DFT (r2SCAN) run on La2Pd3Zn4Al in P-4m2, #115, neutral Zn vacancy (VZn) (site 2 of 3), simulation box of 30 atoms finished: N(E) within ~0.4 eV of EF = 0.517 states/eV per atom